First-principles data

m-zirconium dioxide, interstitial zirconium, charge +1, spin 1/2, about C1 symmetry, nucleus: Zr with 7 O at 2.13 to 2.44 Å and 2 Zr at 2.57 to 2.76 Å, part of the defect and with the most spin by PBEsol on HSE06 geometries (remark: hardly checked against measurements for such a metal; much of the isotropic part may be the PAW potential's error; the isotropic part is numerically unsure by about 3 MHz; the orbital term is left out, and may be large; the isotropic part lacks core polarization) -> isotropic ⁹¹Zr hyperfine coupling a -24.7 MHz